Calculated properties

According to GGA-PBEsol, Ta$_{3}$B$_{2}$C$_{2}$ (P$\bar{6}$m2) (face: (0 0 1), rich: C) has a surface formation energy of the most stable termination of the (001) facet at the upper limit of the carbon chemical potential of 3.11 J m⁻² and a (001) work function (most stable termination, C-rich limit) of 6.12 eV. According to r²SCAN, SrCuZnGaS$_{4}$ (I$\bar{4}$) has a formation energy from the elements of -1.1 eV/atom. At the r²SCAN level, a (011)-oriented surface of GeSeF$_{2}$ (Pna2$_{1}$) (remark: may be polar) shows a surface formation energy of 0.1 J m⁻². According to r²SCAN, Cs$_{4}$TiO$_{4}$ (P2$_{1}$/c) has a shear modulus of elasticity of 10 GPa and a Young's modulus of 26 GPa.